Crystal	Space group	Theory	Result
RbPbAs	P6_3mc, no. 186	r2SCAN+rVV10	first-order pressure coefficient of the electronic gap 23.0 meV/GPa; calculated volume deformation potential of the band gap a_V -0.58 eV; calculated direct-gap volume deformation potential a_V -0.47 eV; bulk modulus under hydrostatic loading 25.3 GPa
NaLiB2N2H10	P-1	r2SCAN+rVV10	first-order pressure coefficient of the electronic gap 63.2 meV/GPa; calculated volume deformation potential of the band gap a_V -0.97 eV; bulk modulus under hydrostatic loading 15.3 GPa
Y2ScAlO6	P2_1/c, no. 14	r2SCAN meta-GGA	first-order pressure coefficient of the electronic gap 10.6 meV/GPa; calculated volume deformation potential of the band gap a_V -2.08 eV; calculated direct-gap volume deformation potential a_V -2.48 eV; bulk modulus under hydrostatic loading 196 GPa
KAg2NbSe4	Ama2, no. 40	r2SCAN+rVV10	first-order pressure coefficient of the electronic gap -84.6 meV/GPa; calculated volume deformation potential of the band gap a_V 1.63 eV; calculated direct-gap volume deformation potential a_V 1.62 eV; bulk modulus under hydrostatic loading 19.3 GPa
PtGeS	P2_13, no. 198	r2SCAN meta-GGA	first-order pressure coefficient of the electronic gap 15.2 meV/GPa; calculated volume deformation potential of the band gap a_V -2.23 eV; calculated direct-gap volume deformation potential a_V -1.94 eV; bulk modulus under hydrostatic loading 147 GPa
ZnBeO2	I-42d, no. 122	r2SCAN meta-GGA	first-order pressure coefficient of the electronic gap 21.8 meV/GPa; calculated volume deformation potential of the band gap a_V -3.95 eV; calculated direct-gap volume deformation potential a_V -3.95 eV; bulk modulus under hydrostatic loading 181 GPa
TlPtF6	R-3	r2SCAN meta-GGA	first-order pressure coefficient of the electronic gap -189 meV/GPa; calculated volume deformation potential of the band gap a_V 3.32 eV; calculated direct-gap volume deformation potential a_V 1.44 eV; bulk modulus under hydrostatic loading 17.6 GPa
Ba2CaF8	Cm, no. 8	r2SCAN meta-GGA	first-order pressure coefficient of the electronic gap -41.0 meV/GPa; calculated volume deformation potential of the band gap a_V 2.22 eV; calculated direct-gap volume deformation potential a_V 2.12 eV; d ln μ/d ln V of the magnetic moment μ 0.00; bulk modulus under hydrostatic loading 54.2 GPa
GaGeF5	Immm, no. 71	r2SCAN meta-GGA	first-order pressure coefficient of the electronic gap -54.4 meV/GPa; calculated volume deformation potential of the band gap a_V 4.58 eV; calculated direct-gap volume deformation potential a_V 1.71 eV; bulk modulus under hydrostatic loading 84.3 GPa
brüggenite (Ca(IO3)2·H2O)	-	r2SCAN meta-GGA	first-order pressure coefficient of the electronic gap -20.2 meV/GPa; calculated volume deformation potential of the band gap a_V 0.70 eV; calculated direct-gap volume deformation potential a_V 0.45 eV; bulk modulus under hydrostatic loading 34.4 GPa
BaEu2PdO5	P4/mbm, no. 127	r2SCAN meta-GGA	first-order pressure coefficient of the electronic gap 9.4 meV/GPa; calculated volume deformation potential of the band gap a_V -1.19 eV; calculated direct-gap volume deformation potential a_V -1.19 eV; d ln μ/d ln V of the magnetic moment μ 0.21; bulk modulus under hydrostatic loading 127 GPa
Hf6In2S	Fm-3m	r2SCAN meta-GGA	first-order pressure coefficient of the electronic gap -3.9 meV/GPa; calculated volume deformation potential of the band gap a_V 0.44 eV; calculated direct-gap volume deformation potential a_V 0.41 eV; bulk modulus under hydrostatic loading 114 GPa